Calculated properties

Task: estimate the PET-OMAD-S (machine-learned potential) result for a sheet of ordered W0.5Mo0.5Te0.5Se1.5.
Answer: mixing energy relative to isostructural WMoTe4 and WMoSe4 sheets -20.72 meV atom⁻¹